According to HSE06, a (001) thin film of CrRaS2 (approximately 9 Å thick, indexed in the ordered unit cell, with Se on the outermost S sites) (remark: doubtful) has a theoretical bandgap of 0.91 eV.
At the HSEsol level, rhombohedral AlBHgO6Sn (R3, rhombohedral) shows an electron effective mass m* of 0.35 mₑ.